Computed values

r2SCAN, against HSE06's band edges run on coesite (SiO2), copper interstitial defect (Cu_i) finished: defect's donor level, below the conduction-band bottom = 1.77 eV, defect's acceptor level, above the valence-band top = 5.94 eV, defect's deepest level, from the nearer band edge = 1.77 eV
r2SCAN run on Ta2Hf3Si3N(10-12) surface (space group P63/mcm, #193) finished: surface energy = 2.5 J/m²
r2SCAN run on CuPt7Y6(4-3-11) surface (space group R-3, #148) finished: surface energy = 1.2 J/m²
r2SCAN+U run on Tl2V2O7 (space group P21/c), element: O finished: energy of a vacancy of O in a face = 2.63 eV
r2SCAN+rVV10 run on Ir2Os (space group P4/mmm, #123) finished: volume = 14 Å³ per atom
r2SCAN run on BeCN2 (space group P-1) finished: formation energy = -0.5 eV per atom
r2SCAN+D4 run on V2HgO6 (space group C2/m, #12) finished: shear modulus = 34 GPa, Young's modulus = 88 GPa
r2SCAN run on Nb3N5(001) surface (space group Cmcm, #63) finished: surface energy = 1.2 J/m²
r2SCAN run on Pb2InCu(010) surface (space group Ccce, #68) finished: adsorption energy of H by r2SCAN = 0.54 eV
r2SCAN run on Cr3Co2O12 (space group Pbcn, #60) finished: shear modulus = 64 GPa, Young's modulus = 154 GPa
r2SCAN+rVV10 run on Pt3ScCs (space group P-3m1, #164) finished: formation energy = -0.8 eV per atom
PBEsol run on CuBa (space group P63/mmc, #194) finished: volume = 33 Å³ per atom
r2SCAN run on Os3Sn4O14 (space group Pnnm, #58) finished: density = 8.72 g/cm³, energy above competing phases = 24 meV/atom, cohesive energy = 5.17 eV/atom
r2SCAN+rVV10 run on Ag2SrGeSe4 (space group I222, #23) finished: bulk modulus = 45 GPa
PET-MAD, on structures that it relaxed and DFT didn't run on Ni2Pd4AgAu3 (space group C2/m), (001) surface (remark: on (001), O next to Ag and Au, H to Au) finished: barrier to splitting gaseous H2O by a learned potential, which relaxed the structures = 1.20 eV, barrier to splitting adsorbed H2O by a learned potential, which relaxed the structures = 1.63 eV, transition-state energy for splitting H2O by a learned potential, which relaxed the structures = 1.20 eV, energy of H2O's fragments side by side by a learned potential, which relaxed the structures = 0.84 eV
r2SCAN run on BeIn2O4 (space group Pnma) finished: density = 6.33 g/cm³, energy above competing phases = 34 meV/atom, cohesive energy = 4.99 eV/atom
derived from a search for surface states (r2SCAN) run on 3R-ScCuO2 finished: share of the crystal's semilocal gap that the face keeps = 96 %
the study of a defect (r2SCAN+rVV10, against HSE06's band edges, with one trapped carrier's self-interaction removed) run on wakefieldite (VYO4), zirconium at the yttrium position (Zr_Y) finished: defect's formation energy in mid-gap, under the growth that favours it = -0.72 eV
HSE06 run on Na3SbO (space group Cm, #8) finished: calculated band gap = 1.3 eV
r2SCAN run on CuNi2B2 (space group P-3m1, #164) finished: volume = 9 Å³ per atom
r2SCAN+rVV10 run on TiTlK3O2F4 (space group I4mm, #107) finished: volume = 16 Å³ per atom
r2SCAN+rVV10 run on Ta6NbPdSe (space group P4/nmm) finished: magnetic moment = 0.0 μB per atom
r2SCAN run on ZnMg6Ca2N6 (space group P63/mmc, #194) finished: bulk modulus = 109 GPa
r2SCAN run on Al17ZnTiAs19(2-53) surface (space group P1, #1) (remark: on the second side of (2−53), with the saddle 0.06 eV below the gas) finished: barrier to splitting gaseous H2 in r2SCAN = 0 eV
r2SCAN run on Ta6Hf2N9 (space group P-6m2, #187) finished: formation energy = -1.2 eV per atom
r2SCAN run on PdAgO2 (space group I41/amd, #141) finished: formation energy = -0.4 eV per atom
r2SCAN run on Zr4C3 (space group I4132, #214) finished: formation energy = -0.9 eV per atom
r2SCAN run on Cu2RuNi9 (space group P-3m1, #164) finished: bulk modulus = 212 GPa
HSE06 run on W2HfO8 (space group C2/c, #15) finished: calculated least direct gap = 4.80 eV
r2SCAN run on Nb9Ba4HO16 (space group Cmmm, #65) finished: magnetic moment = 0.0 μB per atom
r2SCAN run on MoWB2 (space group Pmc21, #26) finished: bulk modulus = 340 GPa
r2SCAN run on Hg9Au2PtPd6(010) surface (space group Cmmm, #65) finished: surface energy = 0.8 J/m²